{"formula": "SrZnGa₂Sn", "sg": "Imm2, no. 44", "case": "(100) surface plane, 6.7 Å thick", "xc": "GGA-PBEsol", "remark": "doubtful", "average DOS within approximately ±0.2 eV of the Fermi level [states/eV per atom]": 0.510}
{"formula": "Ag2GeS2Te", "sg": "Imm2", "case": "(100) surface, 8.3 Å film", "xc": "GGA-PBEsol", "EA [eV]": 4.60}
{"formula": "ordered In₀.₅Ga₀.₅NbO₄", "sg": "P2, no. 3", "xc": "r²SCAN", "B0 [GPa]": 198}
{"formula": "In₃P₂Sb", "sg": "P3m1, no. 156", "case": "point defect Pᵢ⁰, 48 atoms/cell", "xc": "r²SCAN", "remark": "doubtful: the moment doesn't fit the electron count, so bands are partly filled on this k-mesh", "theoretical highest occupied to lowest unoccupied eigenvalue gap [eV]": 0.000}
{"formula": "BaGaAlTe₄", "sg": "P4/nbm, no. 125", "case": "(100) surface plane, 4.2 Å thick", "xc": "GGA-PBEsol", "surface formation energy [J m⁻²]": 0.25}
{"formula": "Nb₃Se₂", "sg": "I4/mmm, no. 139", "case": "freestanding sheet, 2-layer-thick film", "xc": "HSE06+D3(BJ)", "remark": "doubtful", "vacuum work function [eV]": 3.98}
{"formula": "Na₂LaTcN₄", "sg": "C2, no. 5", "xc": "r²SCAN", "strong-absorption onset (α = 10 μm⁻¹) [eV]": 2.200, "optical reflectance for 589 nm light [%]": 28.12, "index of refraction at 589 nm": 3.220, "imaginary refractive index (589 nm)": 0.333, "index of refraction at 193 nm": 2.011, "imaginary refractive index (193 nm)": 1.553}
{"formula": "ordered AlP₀.₄As₀.₂Sb₀.₄", "sg": "Imm2, no. 44", "case": "point defect As_Sb⁰, 70 atoms per supercell, pure elements as reference", "xc": "LDA", "remark": "doubtful: it includes the strain energy of another functional's geometry", "formation energy E_f [eV]": -0.55}
{"formula": "Ca₂CuO₃", "sg": "Immm, no. 71", "case": "point defect Al_Cu, 1 in every 5 substituted", "xc": "r²SCAN", "average DOS within approximately ±0.4 eV of the Fermi level [states/eV per atom]": 0.150}
{"formula": "RbCl₃", "sg": "P1̄, no. 2", "case": "(100) surface plane, 5.5 Å thick", "xc": "HSE12s", "theoretical E_gap [eV]": 4.06}
{"formula": "In₃Ga₄PAs₆", "sg": "P1, no. 1", "case": "point defect V_Ga⁰ (site 4 of 4), 28 atoms/cell", "xc": "GGA-PBEsol", "remark": "doubtful", "total spin magnetic moment of the cell [μB]": 0.322, "largest local magnetic moment (spin contribution) [μB]": 0.035}
{"formula": "MgSc2In", "sg": "Cmcm", "case": "neutral Mg vacancy, 32-atom cell, from the pure elements", "xc": "PET-OMat-S (machine-learned potential)", "formation energy E_f [eV]": 1.28}